First-principles data

| crystal | system | functional | remark | Bader charge of Rh (ground state) [e] | Bader charge of Rh (with the core hole, counting its charge) [e] |
|---|---|---|---|---|---|
| bare Rh(111) | surface Rh atom (bonded to 9 Rh, and to S of the adsorbate; 0.1 Å above the adsorbate-free surface's top heavy atom) beside intact adsorbed COS, coverage 1.01 per nm² | r2SCAN on r2SCAN+rVV10 geometries | at best metastable, as a reacted form is lower | -0.01 | -0.11 |